Task: estimate the rev-vdW-DF2 result for a 5-layer stack of MoS2 in AbA CaC AbA BaB AbA stacking (sites lettered from the bottom, anions in capitals) (remark: not checked against measurements).
Answer: calculated VBM–CBM gap 0.94 eV

Task: estimate the ωB97M-V/SMD//B3LYP-D4 result for the aqueous reaction HF + Zr(OH)3(NH2) → NH3 + ZrF(OH)3 (undissociated molecules at 1 mol/L in pure water, no explicit solvent) (remark: checked against only a few measurements; the continuum hydrates HF too weakly).
Answer: free energy of reaction ΔGr (T = 25 °C) -121.6 kJ/mol and electronic energy change of the reaction -105.6 kJ/mol

Task: estimate the PBE0-D3(BJ) result for the gas-phase reaction [V(NCO)4]2 → 2 V(NCO)4 (remark: not checked against measurements; a ground state's spin is unsure).
Answer: dissociation enthalpy (T = 298 K) 58.5 kJ/mol and entropy of reaction at 298 K and 1 bar 251 J/(mol K)

Q: What does r²SCAN-D4//ωB97X-D3(BJ) give for the gas-phase reaction e + BBr2I → BBr2 + I⁺ + 2e (remark: not checked against measurements)?
A: The Eth (thermochemical, 0 K) is 13.64 eV.

Q: What does r²SCAN give for Cl substituting for Si at the Σ3 (112)[1-10] symmetric tilt grain boundary in fluorite CoSi2 (0.96 solute atoms per nm²) (remark: not checked against measurements)?
A: The energy of segregation from the same kind of site in bulk CoSi2 to the most stable site (negative if bound) is -1.17 eV.

Task: estimate the HSE06 ΔSCF on r²SCAN+rVV10 geometries result for a C atom (in a molecule with no bond to the surface; bonded to 3 F and C; one of 2 alike) of intact adsorbed hexafluoroacetylacetone (enol) on hydroxylated α-Al2O3(0001) surface with 15.3 bridging OH groups per nm² (coverage 0.73 per nm²) (remark: not checked against measurements; at best metastable, as a reacted form is lower; less sure, as electrons probably drifted into a level that the hole pulls down).
Answer: C 1s core-level shift (CLS) referenced to C in gas-phase hfacH bound to 3 F and C with bond lengths to heavy atoms of 1.32, 1.34, 1.35 and 1.54 Å -1.00 eV

Q: What does r²SCAN+rVV10 give for a free-standing (110) slab of polar orthorhombic (Pca21) ZrO2 with 6 cation layers (polar axis c, bare) (remark: not checked against measurements)?
A: The average bond length d_avg of surface O coordinated to 2 metal atoms is 2.01 Å, the ⟨q_Bader⟩ of surface O_2c is -1.25 e, the average bond length d_avg of surface O coordinated to 3 metal atoms is 2.12 Å and the ⟨q_Bader⟩ of surface O_3c is -1.32 e.

Task: estimate the PBEsol on rescaled r²SCAN geometries result for a free-standing 1.06 nm diameter [0001] nanowire of tungsten monocarbide (P-6m2) (24 atoms per repeat, as W12C12) (remark: not checked against measurements).
Answer: excess energy with respect to bulk at 0 K 0.918 eV/atom and surface excess energy based on nominal area at 0 K 3.76 J m⁻²

Task: estimate the r²SCAN result for oxygen vacancy in TiN(001)/a-SiO2/TiN(001) stack (+1.7 O/nm²) (8.5 Å from the electrode's outer plane at interface 1, in the amorphous SiO2, at a site bonded to 2 Si, 8.6×10¹³ per cm²) (remark: one site in one model; not checked against measurements).
Answer: formation energy with EF at the electrode Fermi level, relative to O2 molecules 5.50 eV, E_scav of this O onto an interior N site of the electrode, that N pushed towards or into the interface (negative = favourable) 3.62 eV, oxygen scavenging energy of this site, with the O filling an existing N vacancy of the electrode (negative = favorable) 0.81 eV and segregation energy of this site's O to the nearer interface (negative = segregation favored) 1.55 eV

Q: What does HSE06 give for ZrO2 (polar orthorhombic Pca2₁) doped with Fe on 18.8% of the cation sublattice and charge-balanced by vacancies on 4.69% of O sites (stress-free, one quasi-random Zr26Fe6O61 cell) (remark: not checked against measurements)?
A: The B_VRH is 146 GPa and the isotropic aggregate shear modulus, (GV + GR)/2 is 71 GPa.

Q: What does harmonic transition-state theory on optB88-vdW//rev-vdW-DF2 give for the C2H5* fragmentation step giving CH3* + CH2* on a Ti5Si3(0001) slab with an Si/Ti mixed termination (remark: the same calculation in rev-vdW-DF2 missed its lab check on barriers; the program warned about an electronic state)?
A: The log10 k_fwd (s⁻¹) at 200 °C is 2.3, the log10 k_fwd (s⁻¹) at 300 °C is 4.3 and the log10 k_fwd (s⁻¹) at 400 °C is 5.8.

Task: estimate the PBE0-D3(BJ)//ωB97X-D3(BJ) result for the gas-phase dissociation TeEt2 → TeEt + C2H5 (remark: not checked against measurements).
Answer: energy required to break the bond at T = 0 K 2.10 eV